- ordered SrZr0.5Ti0.5O3 in C2/m: AM05 (remark: doubtful: it includes the strain energy of another functional's geometry) formation energy -3.2 eV per atom
- potassium hexafluorobromate(V) (KBrF6) in R-3m: rMS-RPBEl formation energy -1.3 eV per atom
- K2NaAs in F-43m: DFT (r2SCAN) formation energy -0.5 eV per atom
- ScKSeTe in R3m: DFT (PBEsol) formation energy -1.4 eV per atom
- Ti2TaC3 in P-6m2: DFT (PBEsol) formation energy -0.2 eV per atom
- Ba2TaO4 in I4/mmm: BLYP formation energy -2.9 eV per atom
- Sn2Cu5Au in I4/mmm: DFT (r2SCAN) formation energy 0.1 eV per atom
- Na2HgSnSe4 in I-4: rev-vdW-DF2 formation energy -0.6 eV per atom
- AlTi2 in Cmcm: DFT (r2SCAN) formation energy -0.3 eV per atom
- ordered Hg0.25Mg0.75Te in P-43m: MACE-MPA-0 (machine-learned potential) formation energy -0.7 eV per atom
- Ti3FeRh2 in P4/mmm: vdW-DF2 (remark: doubtful: it includes the strain energy of another functional's geometry) formation energy -0.5 eV per atom
- TlBiSe3 in R3m: r2SCAN+rVV10 formation energy -0.3 eV per atom
- Zn3Pt in Pmm2: PET-OMAD-S (machine-learned potential) formation energy -0.4 eV per atom
- ordered Sn0.625Si0.375 in Cm: DFT (LDA) formation energy 0.1 eV per atom
- ordered In0.5Ga0.5As0.25Sb0.75 in P-4m2: PET-OMAD-S (machine-learned potential) formation energy -0.1 eV per atom
- GaIn2PSb2 in P3m1: PET-OMat-S (machine-learned potential) formation energy -0.1 eV per atom
- ZnSnSe2 in Cm: optB86b-vdW (remark: doubtful: it includes the strain energy of another functional's geometry) formation energy -0.4 eV per atom
- BaMgSbH in P3m1: DFT (PBEsol) formation energy -0.8 eV per atom
- ZrTi3Cu4 in P4mm: PET-MAD-S 1.6 (machine-learned potential) formation energy -0.1 eV per atom
- ordered Cd0.25Zn0.75Se0.5S0.25Te0.25 in Cm: vdW-DF3-opt1 formation energy -0.6 eV per atom
- AlLa2Si in Pmc2_1: DFT (r2SCAN) formation energy -0.6 eV per atom
- Ag5Hf in P4/mmm: mBEEF formation energy 0.0 eV per atom
- Ge3S4Se2 in C2/m: r2SCAN+rVV10 (remark: doubtful: it includes the strain energy of another functional's geometry) formation energy -0.3 eV per atom
- Mo3TiC2Sn2 in P3m1: optB88-vdW (remark: doubtful: it includes the strain energy of another functional's geometry) formation energy -0.2 eV per atom
- HgCdBeTe3 in Cm: PET-OMAD-S+D3(BJ) (machine-learned potential) formation energy -0.2 eV per atom
- PbCdC4N4S4 in C2: BEEF-vdW (remark: doubtful: it relaxed to a cell whose proportions differ from the given one's by over 8%) formation energy 0.0 eV per atom
- NiSi in P4/nmm: hybrid DFT (HSE06) formation energy -0.5 eV per atom [experiment: NiSi (Pnma): formation enthalpy -85.3 kJ/mol (298 K)]
- KSrBiI6 in P312: WC formation energy -1.4 eV per atom
- ordered BaMg1.5Cd0.5Ge2 in C222: DFT (r2SCAN) formation energy -0.5 eV per atom
- IrZrLiGe in F-43m: PET-OMat-S (machine-learned potential) formation energy -0.8 eV per atom
- InMgTlCl6 in P312: DFT (r2SCAN) formation energy -1.6 eV per atom
- AuPdRhZr in Pmmm: SOGGA formation energy -0.7 eV per atom